First-principles data

Compound  Theory  Remark  Ruthenium-oxygen distance in the activated complex (bond being broken) [Å]  ν_imag of the transition state (magnitude, slab frozen) [cm-1]  net Bader charge of the adsorbate at the transition state [e]  ZPVE correction to the forward barrier height [eV]
the reaction Ru(CO)4* → Ru(CO)3* + CO* on Al/Ru-terminated RuAl(110)  rev-vdW-DF2  the barrier may be far too high, as the path may not begin at the reactant's lowest pose; it probably has a faster way to split; the saddle is mainly another motion than the bond's breaking; further bonds break past the saddle  3.60  111  -1.57  0.02